Q: What does SevenNet-0 (machine-learned potential) give for orthorhombic BiZnTe in Pmn21, #31 (on the lattice of NiBiTe) (remark: without LO-TO splitting)?
A: The highest zone-center phonon is 203 cm⁻¹.

Q: What does r2SCAN meta-GGA give for Sn4PbS2Se3 in Imm2 (at 1 GPa)?
A: The lattice constant a is 4.177 Å, the lattice constant b is 5.946 Å, the lattice constant c is 21.23 Å, the density is 6.191 g/cm³, the mean distance to the nearest neighbour is 2.851 Å and the shortest distance from Pb to its first shell of neighbours is 2.949 Å.

Q: What does GGA-PBEsol give for monoclinic RbSiH2 in C2, #5 (+2% biaxial strain in the (100) plane)?
A: The volume is 24 Å³ per atom.

Q: What does HSE12s give for beta-MoB2 (at 10 GPa)?
A: The density of states within about 0.2 eV of the Fermi level is 0.249 states/eV per atom.